First-principles data

Task: estimate the transition-state theory on r2SCAN+rVV10 result for the reaction [C4H9S]* + HfCp(OMe)3 → OMe* + [C4H9S]Hf(C5H5)(OMe)2 (HfCp(OMe)3 = (cyclopentadienyl)trimethoxohafnium) at a full inhibitor layer of butanethiol (bound by BuSH → C4H9S* + ½ H2; 5.7 per nm²), less one molecule per cell, on bare (0001) face of ruthenium (supercell area 1.57 nm², p_gas = 10 Pa) (remark: not checked against measurements; from a constrained structure, not a true saddle; the separated products may be too high; the true top may be higher; with estimated vibrations).
Answer: log10 of the net rate per site in s⁻¹ at 150 °C, ignoring competing reactions -29.8, log10 of the net rate per site in s⁻¹ at 250 °C, ignoring competing reactions -25.3 and log10 of the net rate per site in s⁻¹ at 350 °C, ignoring competing reactions -22.2

Q: What does transition-state theory on rev-vdW-DF2//r2SCAN+rVV10 give for the reaction [C4H9O3P]H* + MoCl5 → [C4H9O3P]MoCl4* + HCl at a full inhibitor layer of butylphosphonic acid (bound by BuPO3H2 + OH* → PC4H10O3* + H2O; 3.4 per nm²), less one molecule per cell, on amorphous SiO2 with 4.1×10¹⁴ OH/cm² (supercell area 1.45 nm², p_gas = 10 Pa) (remark: not checked against measurements; a chelated product may be lower; no saddle was found; one patch of a glass that a learned potential made; the products lie above the transition state; the slab has a lower form; with estimated vibrations)?
A: The log10 of the net rate per site in s⁻¹ at 250 °C, ignoring competing reactions is 2.5, the log10 of the net rate per site in s⁻¹ at 400 °C, ignoring competing reactions is 3.1 and the log10 of the net rate per site in s⁻¹ at 550 °C, ignoring competing reactions is 3.0.

Q: What does transition-state theory on r2SCAN+rVV10 give for the reaction O-H* + Hf(NMe2)4 → O-Hf(NMe2)3* + HNMe2 (Hf(NMe2)4 = tetrakis(dimethylamido)hafnium) at a full inhibitor layer of methanethiol (bound by MeSH + OH* → CH3S* + H2O; 3.3 per nm²), less one molecule per cell, on amorphous HfO2 with 6.7×10¹⁴ OH/cm² (supercell area 1.19 nm², p_gas = 10 Pa) (remark: not checked against measurements; one patch of a glass that a learned potential made; with estimated vibrations)?
A: The log10 of the net rate per site in s⁻¹ at 150 °C, ignoring competing reactions is 4.1, the log10 of the net rate per site in s⁻¹ at 250 °C, ignoring competing reactions is 4.1 and the log10 of the net rate per site in s⁻¹ at 350 °C, ignoring competing reactions is 4.0.

Q: What does transition-state theory on r2SCAN+rVV10 give for the reaction [S]* + Mo(NMe2)4 → NMe2* + [S]Mo(NMe2)3* (Mo(NMe2)4 = tetrakis(dimethylamido)molybdenum) at a full inhibitor layer of butanethiol (bound by BuSH → C4H9* + S* + ½ H2; 2.7 per nm²), less one molecule per cell, on bare (110) face of tungsten (supercell area 1.48 nm², p_gas = 10 Pa) (remark: not checked against measurements; from a constrained structure, not a true saddle; the product can fall back, so it assumes a further step that takes 1 s; the top may be a constrained point on the way into the layer; with estimated vibrations)?
A: The log10 of the net rate per site in s⁻¹ at 150 °C, ignoring competing reactions is -5.7, the log10 of the net rate per site in s⁻¹ at 250 °C, ignoring competing reactions is -8.0 and the log10 of the net rate per site in s⁻¹ at 350 °C, ignoring competing reactions is -9.6.